Calculated properties

r²SCAN+D3(BJ) run on tetragonal BaCu2O2 (I41/amd), +2.25% shear deformation between [001] and [100] finished: lowest zone-center optical phonon frequency (negative if imaginary) = 48.42 1/cm, ε∞ (isotropic average) = 5.602, direction-averaged n(0) = 2.367
rVV10 run on trigonal Sn3SeS5 (P3m1), under biaxial strain of +1.5% in the (0001) plane finished: lowest zone-center optical phonon frequency (negative if imaginary) = 24.38 1/cm
PBEsol run on monoclinic BaCaPtO3 (C2/m) finished: lowest zone-center optical phonon frequency (negative if imaginary) = 73.28 1/cm
PBEsol run on monoclinic magnesium metavanadate (C2/m) finished: lowest zone-center optical phonon frequency (negative if imaginary) = 90.34 1/cm, ε∞ (isotropic average) = 4.098, direction-averaged n(0) = 2.024